cubic InPd (Pm-3m, no. 221) by mBEEF (remark: doubtful) => density of states within about 0.4 eV of the Fermi level 0.341 states/eV per atom
monoclinic Y<sub>4</sub>GeO<sub>8</sub> (C2/m, no. 12) by DFT (PBEsol) (remark: doubtful) => hole mass (harmonic mean over directions) 7.560 m_e
Sr2ZnPBi (P21/m) by optB88-vdW (remark: doubtful: it includes the strain energy of another functional's geometry) => formation energy -0.94 eV per atom
tetragonal AgZn<sub>2</sub>InSe<sub>4</sub> (I-42m, no. 121), biaxially strained by -3% in the (001) plane by SCAN0 => calculated band gap 2.36 eV